| formula | system | functional | remark | result |
|---|---|---|---|---|
| reaction producing Ga(OH)3(H2O) plus ZnCl(OH)(H2O)2 from Zn(OH)(OGa(OH)2(H2O))(H2O)2 and HCl in aqueous medium | 1 mol dm⁻³ in pure water, undissociated forms, no explicit solvent | PBE0-D3(BJ)/SMD//B3LYP-D4 | checked against only a few measurements | change in Gibbs energy on reaction at 25 °C -38.6 kJ mol⁻¹ |
| the aqueous reaction H2SO4 + Si(OH)3(OB(OH)2) → S(O)2(OH)(OB(OH)2) + Si(OH)4 | undissociated molecules at 1 mol/L in pure water, no explicit solvent | r²SCAN-D4/SMD//B3LYP-D4 | checked against only a few measurements | change in Gibbs energy on reaction at 25 °C 13.2 kJ mol⁻¹ |
| the aqueous reaction H2O2 + [Si(OH)3(SiH2BH3)]⁻ → H2O + [Si(OH)3(OSiH2BH3)]⁻ | undissociated molecules at 1 mol/L in pure water, no explicit solvent | ωB97M-V/SMD//B3LYP-D4 | checked against only a few measurements | change in Gibbs energy on reaction at 25 °C -546.3 kJ mol⁻¹; ΔE_elec of reaction -567.5 kJ mol⁻¹ |
| the aqueous reaction H3PO4 + Si(OH)3(OS(O)2(OH)) → Si(OH)3(OP(O)(OH)2) + H2SO4 | undissociated molecules at 1 mol/L in pure water, no explicit solvent | DLPNO-CCSD(T)/CBS//B3LYP-D4 plus ωB97M-V/SMD solvation | checked against only a few measurements | change in Gibbs energy on reaction at 25 °C -7.3 kJ mol⁻¹ |
| the aqueous reaction HF + TiF3(NH2) → NH3 + TiF4 | undissociated molecules at 1 mol/L in pure water, no explicit solvent | ωB97M-V/C-PCM//B3LYP-D4 | checked against only a few measurements | change in Gibbs energy on reaction at 25 °C -74.5 kJ mol⁻¹ |
| HCl + In(OH)2(PH2)(H2O) reaction yielding PH3 + InCl(OH)2(H2O) in water | 1 mol dm⁻³ in pure water, undissociated forms, no explicit solvent | PBE0-D3(BJ)/SMD//B3LYP-D4 | checked against only a few measurements | change in Gibbs energy on reaction at 25 °C -60.0 kJ mol⁻¹ |
| SiHF2(SiH3) + H2O reaction yielding SiHF2(OH) + SiH4 in water | 1 mol dm⁻³ in pure water, undissociated forms, no explicit solvent | DLPNO-CCSD(T)/CBS//B3LYP-D4 plus ωB97M-V/SMD solvation | checked against only a few measurements | change in Gibbs energy on reaction at 25 °C -132.5 kJ mol⁻¹ |
| formation of Hf(OH)3(NH2) and HfF(OH)3 from HF and Hf(OH)3(NHHf(OH)3) in an aqueous medium | 1 mol dm⁻³ in pure water, undissociated forms, no explicit solvent | LC-ωPBE-D3(BJ)/SMD//B3LYP-D4 | checked against only a few measurements; the continuum hydrates HF too weakly | change in Gibbs energy on reaction at 25 °C -115.7 kJ mol⁻¹ |